Calculated properties

Crystal  Space group  System  Functional  Theoretical band gap [eV]
ordered Hf0.5Zr0.5O2  Pmn2_1  -  DFT (PBEsol)  3.03
Si3C  P63mc  -  r²SCAN+rVV10  0.00
Na2ZnHfSeS3  Cm  -  B1WC  2.72
TaMo8  I4/mmm  under 4.5 GPa pressure  hybrid DFT (HSE06)  0.00
Ca2PdPtH8  C2/m  -  HSE12+SOC  1.97
ordered InAs0.8Sb0.2  I-4m2  -  HSE12  0.46
ZrTi2Ni3Si3  P3m1  on the lattice of ZrTi2Pt3Si3  rSCAN  0.70
Rb2PtF4Cl2  I4/mmm  -  DFT (PBEsol)  1.90